DFT results

- m-ZrO2, Nb dopant on a Zr site (NbZr), charge 0, spin 1/2, about C1 symmetry, nucleus: Zr with 7 O at 2.05 to 2.28 Å, 3.43 Å from the atom with the most spin: PBEsol on HSE06 geometries (remark: hardly checked against measurements for such a metal; the isotropic part is numerically unsure by about 3 MHz; the isotropic part lacks core polarization) isotropic component of the ⁹¹Zr hyperfine tensor -13.5 MHz